Calculated properties

| Compound | Functional | Remark | Result |
|---|---|---|---|
| Ni₃P(110)/SnS(100) | r2SCAN+rVV10 | - | shortest interatomic distance across the interface 2.33 Å; interface dipole 0.87 eV |
| VNi₃(101)/La₂Zr₂O₇(110) | r2SCAN+rVV10 with HSE06 band edges | this method failed a lab check: a barrier's change between two metals on one substrate | electron Schottky barrier 1.30 eV; hole Schottky barrier 4.25 eV |